Calculated properties

compound & symmetry & method & result \\
\hline
PbSnBrCl$_3$ & Cmcm, no. 63 & r2SCAN+rVV10 shifted to the HSE06 gap & refractive index n along [100] at λ = 589 nm 2.16; b-axis refractive index at 589 nm 2.09; refractive index n in the crystallographic c direction at λ = 589 nm 2.30 \\
BaAcNpN$_4$ & I4mm, no. 107 & r2SCAN shifted to the HSE06 gap + spin-orbit coupling & ordinary refractive index at 589 nm 3.24; refractive index n in the crystallographic c direction at λ = 589 nm 3.04 \\
Ba$_2$InUO$_6$ & I4/m, no. 87 & r2SCAN+U shifted to the HSE06 gap & ordinary refractive index at 589 nm 2.03; refractive index n in the crystallographic c direction at λ = 589 nm 2.05 \\
Ag$_2$SeCl & P2$_1$/c, no. 14 & r2SCAN shifted to the HSE06 gap & index of refraction at 589 nm along a principal axis tilted 20° from a 2.55; b-axis refractive index at 589 nm 2.93; index of refraction at 589 nm for light polarized 27° from the c-axis 3.44 \\
HfBr2Cl6 & C2/c & r2SCAN+rVV10 shifted to the HSE06 gap & RI at 589 nm (almost normal to the bc plane) 1.76; b-axis refractive index at 589 nm 2.11; index of refraction at 589 nm for light polarized 3° from the c-axis 2.19 \\
RbPrHgTe$_3$ & Cmcm, no. 63 & r2SCAN+rVV10 shifted to the HSE06 gap & refractive index n along [100] at λ = 589 nm 3.38; b-axis refractive index at 589 nm 2.99; refractive index n in the crystallographic c direction at λ = 589 nm 3.35 \\
SrCa$_7$Mn$_5$Ti$_3$O$_{24}$ & Cm, no. 8 & r2SCAN+U shifted to the HSE06 gap & b-axis refractive index at 589 nm 2.67; RI at 589 nm (almost normal to the bc plane) 2.69; index of refraction at 589 nm for light polarized 9° from the c-axis 2.70 \\
Dy$_4$Si$_2$O$_7$S$_3$ & I4$_1$/amd, no. 141 & r2SCAN shifted to the HSE06 gap & ordinary refractive index at 589 nm 2.23; refractive index n in the crystallographic c direction at λ = 589 nm 2.24 \\
C$_7$H$_{12}$O$_4$ & P$\bar{1}$, no. 2 & r2SCAN+rVV10 shifted to the HSE06 gap & RI at 589 nm (vibration direction 47° from b) 1.54; index of refraction at 589 nm for light polarized 32° from the c-axis 1.63; index of refraction at 589 nm along a principal axis tilted 29° from a 1.64 \\
Ca2YAgS4 & P2/m & r2SCAN shifted to the HSE06 gap & index of refraction at 589 nm along a principal axis tilted 53° from a 2.41; b-axis refractive index at 589 nm 2.43; index of refraction at 589 nm for light polarized 33° from the c-axis 2.47 \\
Ra2SrUO6 & P21/c & r2SCAN shifted to the HSE06 gap & b-axis refractive index at 589 nm 1.97; refractive index at 589 nm nearly normal to the ab plane 1.97; index of refraction at 589 nm along a principal axis tilted 10° from a 1.98 \\
AgPdRhF6 & P42nm & r2SCAN shifted to the HSE06 gap & ordinary refractive index at 589 nm 3.09; refractive index n in the crystallographic c direction at λ = 589 nm 2.87 \\
K$_2$SrGeO$_4$ & I$\bar{4}$, no. 82 & r2SCAN shifted to the HSE06 gap & ordinary refractive index at 589 nm 1.66; refractive index n in the crystallographic c direction at λ = 589 nm 1.64 \\
Cd$_4$OF$_6$ & P4$_2$/nmc, no. 137 & r2SCAN shifted to the HSE06 gap & ordinary refractive index at 589 nm 1.69; refractive index n in the crystallographic c direction at λ = 589 nm 1.68 \\
K2Zr(NH2)6 & R-3c & r2SCAN shifted to the HSE06 gap & ordinary refractive index at 589 nm 1.78; refractive index n in the crystallographic c direction at λ = 589 nm 1.82 \\
BaZrSi$_2$O$_7$ & C2, no. 5 & r2SCAN shifted to the HSE06 gap & refractive index n in the crystallographic c direction at λ = 589 nm 1.77; b-axis refractive index at 589 nm 1.80; RI (589 nm, ⊥ bc plane) 1.81 \\